{"compound": "TlTaSe3", "space_group": "Pnma", "system": "(001) surface plane, film 7.4 angstroms in thickness", "method": "GGA-PBEsol", "surface energy γ [J/m2]": 0.14}
{"compound": "Nb2Co3Cu", "space_group": "Ama2", "system": "(010) surface plane, film 12.3 angstroms in thickness", "method": "HSE", "net magnetization [μB/atom]": 1.04}